Simulation summary

## Ta2O5 [Cmmm]
MACE-MPA-0 (machine-learned potential) results
remark: doubtful
energy relative to the Pmm2 structure: -42.10 meV/atom

## ordered FeS0.25Te0.75 [#38]
PW91 results
remark: doubtful: it includes the strain energy of another functional's geometry
energy relative to the Pmm2 structure: 4.04 meV/atom

## Pb2ZrTiO6 [R3m]
DFT-PBEsol results
energy relative to the Pmm2 structure: -2.65 meV/atom

## ordered SrZr0.5Ti0.5O3 [#99]
r2SCAN+rVV10 results
remark: doubtful: it includes the strain energy of another functional's geometry
energy relative to the Pmm2 structure: 2.68 meV/atom

## ordered Si0.5Sn0.5 [#186]
DFT-PBE results
remark: doubtful: it includes the strain energy of another functional's geometry
energy relative to the Pmm2 structure: -3.35 meV/atom

## BaSrZr2O6 [Cmmm]
DFT-PBE results
energy relative to the Pmm2 structure: -3.67 meV/atom

## ordered PbZr0.5Hf0.5O3 [#99]
MACE-MPA-0+D3(BJ) (machine-learned potential) results
energy relative to the Pmm2 structure: -0.30 meV/atom

## ordered KTa0.5Nb0.5O3 [#123]
DFT-r2SCAN results
remark: doubtful: it includes the strain energy of another functional's geometry
energy relative to the Pmm2 structure: 2.57 meV/atom

## FeCo3 [Pm-3m]
DFT-PBEsol results
remark: doubtful: it includes the strain energy of another functional's geometry
energy relative to the Pmm2 structure: -27.24 meV/atom

## ordered PbHf0.5Ti0.5O3 [#99]
MACE-MPA-0 (machine-learned potential) results
energy relative to the Pmm2 structure: -3.44 meV/atom

## ordered GeZr0.5Ti0.5O3 [#99]
DFT (LDA) results
remark: doubtful: it includes the strain energy of another functional's geometry
energy relative to the Pmm2 structure: -9.80 meV/atom

## ordered BaZr0.5Ti0.5O3 [#225]
DFT-r2SCAN results
remark: doubtful: it includes the strain energy of another functional's geometry
energy relative to the Pmm2 structure: -9.60 meV/atom

## CoFe [#65]
EAM (force field) results
energy relative to the Pmm2 structure: -2.46 meV/atom

## Sn2SSe [P4/mmm]
DFT-PBEsol results
energy relative to the Pmm2 structure: 1.06 meV/atom